We ran PBE on orthorhombic Ni2Ge [Pnma] (under biaxial strain of -2% in the (100) plane) and found that its N(E) within ~0.4 eV of EF is 0.452 states/eV per atom, its energy relative to the unstrained structure is 7.373 meV atom⁻¹ and its ⟨σ∥⟩ (tension positive) is -4.924 GPa.

When HgBi2 [P21/c] (on the lattice of RhBi2) is calculated with PBE, the N(E) within ~0.4 eV of EF is 0.482 states/eV per atom.

We ran PBE on hexagonal PtMo3S8 [P-6m2] and found that its N(E) within ~0.4 eV of EF is 0.249 states/eV per atom.

We ran PBE on Ti3Ta3C4Si2 [P3m1] and found that its N(E) within ~0.4 eV of EF is 0.371 states/eV per atom.

We ran PBEsol on monoclinic Ti2Zr3HfN6 [Cm] (under biaxial strain of -0.5% in the (001) plane) and found that its N(E) within ~0.4 eV of EF is 0.371 states/eV per atom, its energy relative to the unstrained structure is 0.929 meV atom⁻¹ and its ⟨σ∥⟩ (tension positive) is -2.778 GPa.

When tetragonal PtFe2Ru [P4/mmm] (under biaxial strain of +1% in the (001) plane) is calculated with LDA, the N(E) within ~0.4 eV of EF is 1.101 states/eV per atom and the largest on-site spin moment is 2.475 μB.

We ran rev-vdW-DF2 on orthorhombic MoTeO6 [Pmn21] (under biaxial strain of -1.5% in the (010) plane) (remark: doubtful) and found that its N(E) within ~0.4 eV of EF is 0.163 states/eV per atom.

We ran PBEsol on Na9Ga4 [Cmcm] (-4.5% biaxial strain in the (001) plane, other dimensions held) and found that its N(E) within ~0.4 eV of EF is 0.444 states/eV per atom, its energy relative to the unstrained structure is 16.98 meV atom⁻¹ and its ⟨σ∥⟩ (tension positive) is -2.517 GPa.

We ran r²SCAN+rVV10 on monoclinic SnTeSe [Cm] and found that its N(E) within ~0.4 eV of EF is 0.324 states/eV per atom.

When hexagonal PbZnMg10 [P-62m] (under biaxial strain of +1.5% in the (0001) plane) is calculated with PBEsol, the N(E) within ~0.4 eV of EF is 0.385 states/eV per atom, the energy relative to the unstrained structure is 1.690 meV atom⁻¹ and the ⟨σ∥⟩ (tension positive) is 1.018 GPa.

We ran rVV10 on monoclinic Mo2NbTaS8 [Pm] (ε_[010] = -1.2%, uniaxial) and found that its N(E) within ~0.4 eV of EF is 0.531 states/eV per atom, its energy relative to the unstrained structure is 1.541 meV atom⁻¹ and its uniaxial normal stress (compression negative) is -2.237 GPa.

When monoclinic Mo2WN3 [C2/m] (sheared by +1.8% between the [100] and [010] axes) is calculated with PBEsol, the N(E) within ~0.4 eV of EF is 0.453 states/eV per atom, the energy relative to the unstrained structure is 2.734 meV atom⁻¹ and the shear stress is 4.972 GPa.

When trigonal Mo2W3TaN6 [P3m1] (under biaxial strain of -1.6% in the (0001) plane) is calculated with SCAN, the N(E) within ~0.4 eV of EF is 0.468 states/eV per atom.

We ran PBEsol on Mo3ReS8 [Imm2] (+1.5% biaxial strain in the (010) plane) and found that its N(E) within ~0.4 eV of EF is 0.258 states/eV per atom.

We ran GFN1-xTB (tight binding) on monoclinic W3NbS4Se4 [Pm] (uniaxial ε_[010] = +1.5%, ε⊥ = 0) and found that its N(E) within ~0.4 eV of EF is 0.310 states/eV per atom, its energy relative to the unstrained structure is 1.961 meV atom⁻¹ and its uniaxial normal stress (compression negative) is 2.284 GPa.

When rhombohedral V2Ti5C2N5 [R3m] (under biaxial strain of +3% in the (0001) plane) is calculated with rev-vdW-DF2, the N(E) within ~0.4 eV of EF is 0.481 states/eV per atom.

We ran PBE on orthorhombic EuGd2O3 [Imm2] (ε_[100] = +1.5%, uniaxial) and found that its N(E) within ~0.4 eV of EF is 0.672 states/eV per atom, its largest on-site spin moment is 6.588 μB, its energy relative to the unstrained structure is 1.351 meV atom⁻¹ and its uniaxial normal stress (compression negative) is 1.489 GPa.

When monoclinic Sn3TaSe5Te3 [Pm] is calculated with LDA, the N(E) within ~0.4 eV of EF is 0.483 states/eV per atom.

We ran r²SCAN on hexagonal Ir3LaGeSi [P-6m2] and found that its N(E) within ~0.4 eV of EF is 0.275 states/eV per atom.

We ran vdW-DF-cx on TaWMoAs3 [P-6m2] and found that its N(E) within ~0.4 eV of EF is 0.474 states/eV per atom.

We ran PBEsol on orthorhombic Pb4AuPd3Cd4 [C222] and found that its N(E) within ~0.4 eV of EF is 0.427 states/eV per atom.

When orthorhombic Ti3HfN2 [Pmn21] (ε_biax = +2.4% in the (001) plane, all other strains zero) is calculated with PBEsol, the N(E) within ~0.4 eV of EF is 0.540 states/eV per atom, the energy relative to the unstrained structure is 21.20 meV atom⁻¹ and the ⟨σ∥⟩ (tension positive) is 10.68 GPa.

We ran PBE+D3(BJ) on orthorhombic ReMoW2S8 [Imm2] (ε_[100] = -2.4%, uniaxial) and found that its N(E) within ~0.4 eV of EF is 0.214 states/eV per atom, its energy relative to the unstrained structure is 6.410 meV atom⁻¹ and its uniaxial normal stress (compression negative) is -5.194 GPa.

We ran PBEsol on orthorhombic Ga10Mn2HfSr [Pmmm] and found that its N(E) within ~0.4 eV of EF is 0.593 states/eV per atom.

When trigonal Ga6N3P2As [P3m1] (under biaxial strain of -2.4% in the (0001) plane) is calculated with PBEsol, the N(E) within ~0.4 eV of EF is 0.102 states/eV per atom, the energy relative to the unstrained structure is 13.09 meV atom⁻¹ and the ⟨σ∥⟩ (tension positive) is -5.593 GPa.

We ran r²SCAN on orthorhombic TaMoSi2 [Pmm2] (at p = 2.5 GPa) and found that its N(E) within ~0.4 eV of EF is 0.514 states/eV per atom.

We ran PBEsol on orthorhombic Al6CuNiTi2Co2 [Pmm2] and found that its N(E) within ~0.4 eV of EF is 0.689 states/eV per atom.

When rhombohedral Zn8TiZr3 [R3m] is calculated with SCAN, the N(E) within ~0.4 eV of EF is 0.966 states/eV per atom.

When TaMoSe4 [Pmmn] is calculated with LDA (remark: doubtful), the N(E) within ~0.4 eV of EF is 0.473 states/eV per atom.

We ran PBE on orthorhombic Ti8CN3 [C222] and found that its N(E) within ~0.4 eV of EF is 0.510 states/eV per atom.

When cubic Co7Hf4Ge6 [Im-3m] is calculated with PBE (remark: doubtful: the average over energy may be far from the value at the Fermi level itself, and can even change the other way), the N(E) within ~0.4 eV of EF is 0.438 states/eV per atom.

When LuLaRu6Si4 [P6/mmm] (at 3 GPa) is calculated with PBE, the N(E) within ~0.4 eV of EF is 0.838 states/eV per atom.